Simulation summary

a-Al2O3 slab with 7.2 surface OH per nm², MoCl5 adsorbed on a full inhibitor layer of bis(dimethylamino)dimethylsilane (bound by SiMe2(NMe2)2 + H* → SiC4H12N* + C2H7N; 1.8 per nm²), less one molecule per cell,, 1.11 nm² supercell | rev-vdW-DF2//r2SCAN+rVV10 (remark: not checked against measurements; one patch of a glass that a learned potential made; the slab has a lower form) | molecular adsorption energy (negative if bound): -1.49 eV
bare molybdenum(110), H2 adsorbed on a full inhibitor layer of 1,3-dimethylimidazol-2-ylidene (bound by IMe → C5H7N2* + ½ H2; 2.6 per nm²), 1.54 nm² supercell | optB88-vdW//r2SCAN+rVV10 (remark: r2SCAN+rVV10 missed its lab check on layers' densities and losses) | molecular adsorption energy (negative if bound): -0.11 eV